Computed values

| Compound | Space group | Method | E_f [eV per atom] |
|---|---|---|---|
| Mg2Ni10As3P | C2 | r²SCAN | -0.3 |